First-principles data

With DFT-r2SCAN, we obtain for an O atom (bonded to 3 Ga; 2.98 Å from the defect) at an O vacancy (charge 0; the missing O was bonded to 1 In and 2 Ga; nearest metals Ga at 1.7 Å, Ga at 1.8 Å, In at 2.6 Å, In at 3.2 Å and Zn at 3.5 Å) in amorphous 2:3:1 indium-gallium-zinc oxide (remark: such values missed their lab check; a learned potential made the glass) a quadrupole coupling C_Q of ¹⁷O of 4.46 MHz and a field-gradient asymmetry η of 0.65. Calculations on an O atom (neighbours In at 2.14 Å (which has 6 O), In at 2.16 Å (6 O), In at 2.17 Å (5 O), In at 2.21 Å (5 O); 3.04 Å from the defect) at an O vacancy (charge 0; the missing O was bonded to 3 In; nearest metals In at 2.3 Å, In at 2.3 Å, In at 2.4 Å, In at 2.8 Å and In at 3.2 Å) in amorphous In-Zn oxide (In:Zn = 5:1) (1 eV broadening, energy scale calibrated to ZnO's measured peak) with r2SCAN with a full core hole (remark: such values missed their lab check; a learned potential made the glass) yield an onset of the O K-edge absorption (where the cross-section reaches 0.25 Mb) of 531.52 eV, a centroid of the O K-edge absorption (over 528 to 548 eV) of 538.54 eV, a peak energy of the O K-edge absorption (1st of 3 peaks) of 533.6 eV, a peak energy of the O K-edge absorption (2nd of 3 peaks) of 537.7 eV and a peak energy of the O K-edge absorption (3rd of 3 peaks) of 540.4 eV. With r2SCAN+rVV10 on rev-vdW-DF2 geometries, we obtain for an ordered monolayer of the sulfonic acid C6H6O3S (R-SO3H → RSO3* + ½ H2, R = phenyl) on bare Ir(111) (4.49 molecules per nm², 2 per cell) (remark: this kind of calculation missed its lab check; such changes were mostly too negative) a change in work function on coating of -3.40 eV. Calculations on PtCl2(CO)2 + (CH3)2NNH2 → Pt(CH3N(CH3)NH)Cl(CO)2 + HCl (protonolysis, gas phase) with PW6B95-D3(BJ)//ωB97X-D3(BJ) (remark: the same calculation in ωB97M-V missed its lab check on transition metals' reaction enthalpies) yield a reaction enthalpy at 298 K of 51.3 kJ/mol. With DD-PBE0 on HSE06 geometries, we obtain for W on Ga's site in beta-Ga2O3 [C2/m] (charge 0, spin 3/2, on the Ga site with 6 O at a mean 2.00 Å, about Cs symmetry, nucleus: Ga with 6 O at 1.92 to 2.08 Å, 3.1 Å from the atom with the most spin, mean of 2 alike) (remark: the isotropic part lacks core polarization) an isotropic ⁶⁹Ga hyperfine coupling a of 72.7 MHz and an axial ⁶⁹Ga hyperfine coupling b (A∥ = a + 2b) of 0.88 MHz. Calculations on NH3(ads) → NH2(ads) + H(ads) on Mo(321) at a Cl precoverage of 7.2 nm⁻² (surface cell area 1.11 nm²) with harmonic transition-state theory on rev-vdW-DF2 (remark: this method missed its lab check on clean surfaces' barriers; any barrier to entering the layer is left out) yield a log10 of the reaction probability per collision from the gas (300 °C, if the layer doesn't block it) of -1.2. With harmonic transition-state theory on RPBE//rev-vdW-DF2, we obtain for Al(CH3)2Cl* dissociation to Al(CH3)2* and Cl* on the Al/Co-terminated CoAl(110) surface at a preadsorbed CH3 coverage of 6.6 nm⁻² (surface cell area 0.91 nm²) (remark: the layer rearranges into a higher form than its reference, and a lower one may exist; an adsorbed state may be short-lived; the barrier may be too high, as the path starts above the reactants' lowest state; the saddle has no imaginary mode on a rigid slab) a log10 of the backward rate constant in s⁻¹ (300 °C, per site at unit coverages) of 5.0. Calculations on a free-standing 0.47 nm diameter [100] nanowire of Al3Zr [I4/mmm] (D023 structure, 4 atoms per repeat, as Al3Zr, 300 K, current along the wire) with DFT-r2SCAN (remark: not checked against measurements; magnetic here, unlike the bulk, perhaps spuriously; functionals differ widely on its moments) yield a ballistic conductance (Fermi level shifted by -0.2 eV) of 1.10 G₀, a ballistic conductance (Fermi level shifted by -0.1 eV) of 1.22 G₀, a ballistic conductance (Fermi level shifted by +0.1 eV) of 0.874 G₀ and a ballistic conductance (Fermi level shifted by +0.2 eV) of 1.35 G₀. Calculations on F on O's site next to La on Hf's site in HfSiO4 [I41/amd] (charge 0, atom: Hf with 7 O at 2.06 to 2.34 Å and 1 F at 2.43 Å, 2.4 Å from the defect) with DFT-r2SCAN yield a Bader charge of Hf (ground state) of 2.73 e and a change in the Bader charge of Hf (from the perfect crystal) of -0.01 e. With r2SCAN+rVV10, we obtain for substitutional defect Si_S in an unsupported 1T-PtS2 sheet one monolayer thick (remark: the same atoms are lower as another defect; a lower bound, as the guest's own compounds aren't counted; not checked against measurements) a formation energy when neutral (Pt-rich, with Si from diamond-structure Si) of 0.90 eV and a formation energy when neutral (S-rich, with Si from diamond-structure Si) of 1.45 eV. Calculations on the gas-phase silylation NbH3Cp2 + Si2H6 → NbH2(SiH3)Cp2 + SiH4 with PBE0-D3(BJ)//ωB97X-D3(BJ) (remark: not checked against measurements) yield a reaction enthalpy at 298 K of -44.9 kJ/mol. With DFT-r2SCAN, we obtain for a Ga atom (neighbours O at 1.84, 1.86, 1.96 and 2.03 Å; H at 1.75 Å; nearest metal In at 2.97 Å; 1.75 Å from the defect) at an O vacancy holding one H (charge +1; as H on metal; the missing O was bonded to 2 In and 2 Ga; nearest metals Ga at 2.0 Å, In at 2.0 Å, In at 2.2 Å, Ga at 2.5 Å and Ga at 3.7 Å) in a-In-Ga-O (cation ratio In:Ga = 2:1) (remark: such values missed their lab check; a learned potential made the glass) a quadrupole coupling C_Q of ⁷¹Ga of -10.0 MHz and a field-gradient asymmetry η of 0.31. Calculations on one impact of a neutral 25 eV Ar atom on aminated monoclinic HfO2(001), with 3.8 bridging NH2 and 3.8 bridging OH per nm², after adding 3.8 HF per nm² (normal incidence, impact parameters 0.12 Å to F (0.3 Å above the surface) and 1.94 Å to Hf (0.8 Å below), slab at 0 K, depth measured from the topmost host atom, positive inward) with r2SCAN molecular dynamics (remark: the total energy wasn't well conserved; one trajectory, not a mean) yield a gain in potential energy (at 292 fs) of 8.66 eV and a gain in potential energy (at 373 fs) of 7.67 eV. With DFT-PBEsol, we obtain for the step along [-12-10] on the (10-10) surface of Co [P63/mmc] (unreconstructed, terrace ending in a close pair of planes, one layer high, from the vicinal (40-41) surface with terraces 15.8 Å wide, lowest-energy edge termination in PBEsol, whose least coordinated atom is Co with 8 neighbours, mean over the Co atoms with 10 neighbours within 2.92 Å) an outward displacement from the bulk site (normal to the vicinal surface) of 0.02 Å, a mean change in its bond lengths from the bulk of -0.2 %, a centre of its occupied d states (relative to the Fermi level) of -2.10 eV and an atomic magnetic moment of 1.65 μB. With rev-vdW-DF2, we obtain for an ordered monolayer of the carboxylic acid C7HF5O2 (R-COOH → RCOO* + H*, R = pentafluorophenyl, H* on a surface anion) on clean monoclinic WO3(001) (Γ = 3.69 molecules nm⁻², 2/cell) (remark: not checked against measurements; protons moved, so the layer isn't quite the equation's product) a reaction energy per molecule (from the uncoated surface and the gas, negative if favourable) of -1.44 eV and a reaction energy per area (from the uncoated surface and the gas, negative if favourable) of -5.3 eV/nm². With r2SCAN+rVV10, we obtain for a shorted capacitor of wurtzite Al0.67Sc0.33N (0001) on Pt(111) and under Nb-ended NbN(111) (8 cation planes thick, ordered alloy with zigzag chains of the rarer cation, fcc Pt and rock-salt NbN strained to fit the film, abrupt single-domain model, polarized toward the top interface) (remark: the same calculation in HSE06 missed its lab check; the top electrode is strained by up to 5.0%; a band edge is near the Fermi level in r2SCAN+rVV10, so carriers may spill into the film) an electron barrier (interface that the polarization points away from) of 1.60 eV, an electron barrier (interface that the polarization points toward) of 0.24 eV, a hole barrier (interface that the polarization points away from) of 1.31 eV and a hole barrier (interface that the polarization points toward) of 2.67 eV. Calculations on the removal of one surface atom as SiCl(g) on Cl-substituted OH/Si(111) (one OH atop each outermost Si, 2.6 OH per nm² replaced) (1.15 nm² surface cell) with r2SCAN+rVV10 (remark: not checked against measurements; an upper bound) yield a removal energy (at the easiest site found, with any ligands taken from the surface) of 6.27 eV. With r2SCAN on HSE06 geometries, we obtain for the Li_Al-O_N complex in wurtzite aluminium nitride [P6_3mc, #186] (charge 0, spin 1/2, about Cs symmetry, nucleus: O with 3 Al at 1.86 to 1.88 Å and 1 Li at 2.03 Å, part of the defect, 3.42 Å from the atom with the most spin) (remark: in a test radical the isotropic part was over 25% off the all-electron value) an isotropic ¹⁷O hyperfine coupling a of -0.03 MHz and an axial ¹⁷O hyperfine coupling b (A∥ = a + 2b) of -0.61 MHz. Calculations on a loss peak (mostly the antisymmetric deformation of CH3 bonded to N) in the infrared difference spectrum (after less before, reacting groups only, field normal to the surface, 20 cm-1 line width) of the step NMe2* → NMe* + CH3* (earlier: NMe2 is adsorbed alone) on bare Ru(0001) (1.0 nm² cell) with r2SCAN+rVV10 (remark: not checked against measurements; the product may have lower forms) yield an infrared intensity lost (per cell, as that of one line of the same height) of 4.2 km/mol. Calculations on the reaction H(g) + SiH3* → SiH2* + H2(g) (abstraction by a radical) at a surface C atom on otherwise H-saturated diamond(001)-2×1 slab (H on an adjacent C, 1.01 nm² surface cell) with ωB97M-V//r2SCAN+rVV10 with a CCSD(T) cluster correction (remark: r2SCAN+rVV10 missed its lab check on barriers; no saddle was found) yield an overall barrier (largest rise from any state to a later one, desorption included) of 0.06 eV. With RPBE on r2SCAN geometries, we obtain for one impact of a neutral 35 eV Ar atom on initially bare Cu(111), after adding 9.1 Cl per nm² (incident along the normal, aimed at a point 0.1 Å from the middle of the widest gap between the top atoms, on a line that passes 0.09 Å from Cu 0.5 Å below the top and 1.39 Å from Cu 2.5 Å below the top, slab at 0 K) (remark: not checked against measurements; the adsorbed layer starts crowded, so much of this may come from its strain's release; collision chains can meet their periodic images in this cell; one trajectory, not a mean) a lasting energy change (of the relaxed slab and whatever left it, at rest, over the untouched slab and the free projectile) of 1.06 eV. Calculations on an O atom (neighbours In at 2.07 Å (which has 5 O), In at 2.13 Å (5 O), In at 2.15 Å (6 O)) in a-In-Zn-O (cation ratio In:Zn = 2:1) (defect-free, melt-quenched sample 3, broadened by 1 eV, energy scale aligned to the experimental peak of ZnO) with r2SCAN with a full core hole (remark: such values missed their lab check; a learned potential made the glass) yield an onset of the O K-edge absorption (where the cross-section reaches 0.25 Mb) of 531.25 eV, a centroid of the O K-edge absorption (over 528 to 548 eV) of 538.39 eV, a peak energy of the O K-edge absorption (1st of 3 peaks) of 533.0 eV, a peak energy of the O K-edge absorption (2nd of 3 peaks) of 538.3 eV and a peak energy of the O K-edge absorption (3rd of 3 peaks) of 547.1 eV. With DFT-r2SCAN, we obtain for the F_O defect in corundum (aluminum(III) oxide) (charge -1, C1 symmetry, atom: the defect's F, with 2 Al as neighbours) an on-site force constant (stiffest axis, with all other atoms held) of 21.2 eV/Å², an on-site force constant (middle axis, with all other atoms held) of 11.1 eV/Å² and an on-site force constant (softest axis, with all other atoms held) of 8.12 eV/Å². With DFT-r2SCAN, we obtain for NbSi2 [P6222] (C40 structure, in shear on (0001) along [01-10], other stresses relaxed) a true shear stress (at 24.5% shear strain) of 19.0 GPa.